Calculated properties

- α-cristobalite SiO2(101) with 4.9 single silanols per nm², band of the rock of CH3 bonded to Si (mixed with the antisymmetric Si-C stretch of CH3 bonded to Si; the 3rd highest in wavenumber of 3 such; 2 modes per cell) at the reacting site before the step O-SiMe3* + SiCl4 → O-SiCl3* + SiMe3Cl (earlier: SiMe3(NMe2) binds at O-H and loses NMe2 as HNMe2), 1.6 nm² cell: r²SCAN+rVV10 (remark: such values missed their lab check in r2SCAN+rVV10; less sure, as it couples to atoms that were held) minimum harmonic wavenumber among the band's modes 665 cm^-1, ν̃_harm of the band's highest-wavenumber component 694 cm^-1